Calculated properties

[PET-OMat-S (machine-learned potential)] Ca2AuCu3 (space group Cm, monoclinic): lowest optical phonon at the zone centre (negative if imaginary) = 71.55 cm⁻¹
[HISS] WGeSi (space group I4mm): lowest optical phonon at the zone centre (negative if imaginary) = 190.5 cm⁻¹
[GGA-PBEsol] Sn3Ge4C (space group P3m1, trigonal), at 1.5 GPa: lowest optical phonon at the zone centre (negative if imaginary) = 27.71 cm⁻¹
[r2SCAN+D3(BJ)] AlSe (aluminum monoselenide) (space group R3m, rhombohedral): lowest optical phonon at the zone centre (negative if imaginary) = 66.39 cm⁻¹, mean lattice thermal conductivity at 300 K = 25.68 W/(m K), lattice thermal conductivity across the c axis at 300 K = 37.55 W/(m K), lattice thermal conductivity along the c axis at 300 K = 1.935 W/(m K), mean lattice thermal conductivity at 300 K with a single isotope of each element = 29.43 W/(m K)